Computed values

In5N3As2 [R-3m]; PET-OMat-S (machine-learned potential); bulk elastic modulus: 96 GPa
Co2NiAg [P4mm]; EAM (force field); bulk elastic modulus: 138 GPa
Ti2RuAl3 [P63/mmc]; MACE-MPA-0 (machine-learned potential); bulk elastic modulus: 139 GPa
Ta4FeCo [I422]; SevenNet-0 (machine-learned potential); bulk elastic modulus: 228 GPa
Au4Cu2Li2Zn [C2/m]; PBEsol; bulk elastic modulus: 114 GPa
Cs5AuAsP [R3m]; PET-OMAD-S (machine-learned potential); bulk elastic modulus: 18 GPa
Cd4SSe2Te [Amm2]; PBEsol; bulk elastic modulus: 50 GPa
Zr4GaSi [P4/mcc]; SevenNet-0 (machine-learned potential); bulk elastic modulus: 109 GPa
ordered Cs0.75Rb0.25Se3 [P1]; PET-OMat-S (machine-learned potential); bulk elastic modulus: 8 GPa
MgAg2SiTe3S [Cm]; r2SCAN; bulk elastic modulus: 46 GPa
Sr2Sc2O5 [C2/m]; SevenNet-0 (machine-learned potential); bulk elastic modulus: 77 GPa
CsLaSnF6 [P321]; PET-MAD-S 1.6 (machine-learned potential); bulk elastic modulus: 48 GPa
Cs3RbGd4Se8 [R-3m]; PBEsol; bulk elastic modulus: 37 GPa
Mg2ZnCdS4 [Cm]; PBEsol; bulk elastic modulus: 63 GPa
La2Al2PbGe3 [P3m1]; SevenNet-0 (machine-learned potential); bulk elastic modulus: 52 GPa
CrCoPt2 [P4/mmm]; PET-OMat-S (machine-learned potential); bulk elastic modulus: 171 GPa
Ca8ZnCd3Si4 [Pm-3m]; PET-OMat-S (machine-learned potential); bulk elastic modulus: 38 GPa
TiV3N4 [Pm-3m]; PBEsol; bulk elastic modulus: 332 GPa
TiRhZn [P-3m1]; PBEsol; bulk elastic modulus: 175 GPa
Pd3CuGa2 [Ibam]; PBEsol; bulk elastic modulus: 162 GPa
Co2Se3 [R-3c]; r2SCAN; bulk elastic modulus: 118 GPa
WNi3Pt3Cu5 [Cm]; EAM (force field) (remark: doubtful: it relaxed to a cell whose proportions differ from the given one's by over 8%); bulk elastic modulus: 161 GPa
Ti4TaAl5 [P2/m]; PBEsol; bulk elastic modulus: 130 GPa
Rh3In3Ga [R-3m]; MACE-MPA-0 (machine-learned potential); bulk elastic modulus: 116 GPa